* TaTiNb5Pd in Immm: PET-MAD-S 1.6 (machine-learned potential) mixing enthalpy with respect to I4/mmm Ta$_2$Nb$_5$Pd and I4/mmm Ti$_2$Nb$_5$Pd -0.968 meV atom⁻¹